First-principles data

Q: What does DFT (PBEsol) give for PdCo [Pmma] (biaxially strained by -1.5% in the (001) plane)?
A: The maximum distance from Co to its first-shell neighbors is 2.727 Å and the strain component in the direction normal to (001) is 1.441 %.

Task: estimate the r2SCAN meta-GGA result for GaCoGe [Pnma].
Answer: maximum distance from Co to its first-shell neighbors 2.670 Å

Task: estimate the r2SCAN meta-GGA result for NiCo5 [Cmmm] ([100] axis strained uniaxially by +1.6%).
Answer: maximum distance from Co to its first-shell neighbors 2.505 Å and strain averaged over the two transverse directions -0.710 %

Task: estimate the r2SCAN meta-GGA result for IrCoW2 [Pmma].
Answer: maximum distance from Co to its first-shell neighbors 2.750 Å

Q: What does r2SCAN meta-GGA give for Co6IrCu2Ru6 [Cm] ([001] axis strained uniaxially by -0.8%) (remark: not the ground state)?
A: The maximum distance from Co to its first-shell neighbors is 2.638 Å and the strain averaged over the two transverse directions is 0.178 %.

Task: estimate the DFT (PBEsol) result for CoRh3Ru4 [Pm] (biaxially strained by +0.8% in the (001) plane).
Answer: maximum distance from Co to its first-shell neighbors 2.727 Å and strain component in the direction normal to (001) -0.489 %

Q: What does r2SCAN meta-GGA give for CoCaF5 [C2/m] (biaxially strained by -2% in the (001) plane)?
A: The maximum distance from Co to its first-shell neighbors is 1.923 Å and the strain component in the direction normal to (001) is 0.268 %.

Task: estimate the DFT (PBEsol) result for Co5Ge3 [Cmmm] (biaxially strained by +1.2% in the (010) plane).
Answer: maximum distance from Co to its first-shell neighbors 2.786 Å and strain component in the direction normal to (010) -1.162 %

Task: estimate the DFT (PBEsol) result for Ni3Pt2Co3Fe8 [Amm2] (biaxially strained by +0.8% in the (100) plane).
Answer: maximum distance from Co to its first-shell neighbors 2.586 Å and strain component in the direction normal to (100) -0.663 %

Task: estimate the r2SCAN meta-GGA result for Al4Cu4NiCo [Cm] ([001] axis strained uniaxially by -1%).
Answer: maximum distance from Co to its first-shell neighbors 2.702 Å and strain averaged over the two transverse directions 0.298 %

Q: What does HSE06 hybrid DFT give for CoPSe [P21/c] (biaxially strained by +2.4% in the (100) plane)?
A: The maximum distance from Co to its first-shell neighbors is 2.434 Å and the strain component in the direction normal to (100) is -0.707 %.

Q: What does r2SCAN meta-GGA give for Nb2WCo4Ag [Pmmm] (-1.5% uniaxial strain along [100])?
A: The maximum distance from Co to its first-shell neighbors is 2.784 Å and the strain averaged over the two transverse directions is 0.604 %.

Task: estimate the DFT (PBEsol) result for Tl6Co5Mn [Cmmm] (biaxially strained by -1% in the (001) plane).
Answer: maximum distance from Co to its first-shell neighbors 3.251 Å and strain component in the direction normal to (001) 1.270 %

Task: estimate the DFT (PBEsol) result for NiCo [Pmma] (at 10 GPa).
Answer: maximum distance from Co to its first-shell neighbors 2.437 Å and ΔV/V0 -3.820 %

Q: What does r2SCAN meta-GGA give for SiCoGe [Pnma] (+1% uniaxial strain along [010])?
A: The maximum distance from Co to its first-shell neighbors is 2.523 Å and the strain averaged over the two transverse directions is -0.305 %.

Task: estimate the DFT (PBEsol) result for RhCo2Ni [Pmm2].
Answer: maximum distance from Co to its first-shell neighbors 2.616 Å